Computed values

r2SCAN predicts that Ce2Ni21B6 (space group Fm-3m) has a nearest-neighbour bond length d(Ni–B) of 2.08 Å, a closest Ni–Ni contact distance of 2.40 Å and a nearest-neighbour bond length d(Ce–Ni) of 2.51 Å.
r2SCAN gives BaPdPuO6 (space group P-31c) an electric field gradient Vzz at Ba of -14.9 ×10²¹ V/m², a (Vxx − Vyy)/Vzz at the Ba site of 0.14, an absolute value of eQV_zz/h at the barium nucleus of 84.8 MHz, a maximum barium nuclear quadrupole resonance (NQR) frequency of 42.6 MHz, an electric field gradient Vzz at O of 11.5 ×10²¹ V/m² and a (Vxx − Vyy)/Vzz at the O site of 0.55.
r2SCAN predicts that UNTe (space group P4/nmm) has an ε2^inter(3 eV) of 10 and an ε2^inter(5 eV) of 4.7.
r2SCAN+rVV10 predicts that triclinic C9H10N3O9Sm (space group P-1, triclinic) has a hole effective mass along [001] of 3.3 mₑ and a mh* (4° from a*) of 42 mₑ.
r2SCAN+rVV10 predicts that monoclinic Cs3PuSb2Te6 (space group C2/m, monoclinic) has a volume per atom of 40 A^3/atom.
r2SCAN+rVV10 gives hexagonal barium oxide (BaO) (space group P63/mmc, hexagonal) a nearest-neighbour bond length d(Ba–O) of 2.61 Å.
r2SCAN gives monoclinic ordered NiSb0.5As1.5 (space group Pm, monoclinic) a mean Bader charge on nickel atoms of -0.01 e, a mean Bader charge on antimony atoms of 0.41 e and a mean Bader charge on arsenic atoms of -0.13 e.
r2SCAN gives LiSc2SbO6 (space group R3) an energy above hull (E_hull) of 42 meV atom⁻¹, a cohesive energy per atom of 5.74 eV/atom, a mass per unit volume of 4.52 g/cc and a SOC-corrected formation energy of -2.810 eV/atom.
HSE06 predicts that monoclinic (O2)Bi2F7 (space group C2/m, monoclinic) has a computed energy band gap of 0.0 eV.
r2SCAN gives monoclinic Sc2FeGeSi (space group C2/m, monoclinic) a number of electrons in occupied 3d states per Sc atom of 1.9, a centroid of the occupied Sc 3d PDOS (EF = 0) of -1.93 eV, a number of electrons in occupied 3d states per Fe atom of 6.9, a centroid of the occupied Fe 3d PDOS (EF = 0) of -2.37 eV, a number of electrons in occupied 4s states per Ge atom of 1.4 and a centroid of the occupied Ge 4s PDOS (EF = 0) of -9.32 eV.
r2SCAN+U+rVV10 predicts that rhombohedral CsRb2Mn3Cl9 (space group R-3m, rhombohedral) has an energy above hull (E_hull) of 4 meV atom⁻¹ and a mass per unit volume of 3.30 g/cc.
r2SCAN+rVV10 gives monoclinic AgBr2 (space group C2/m, monoclinic) a reflectance (λ = 450 nm) of 29 %, a reflectance (λ = 550 nm) of 40 %, a reflectance (λ = 633 nm) of 43 % and a reflectance (λ = 650 nm) of 43 %.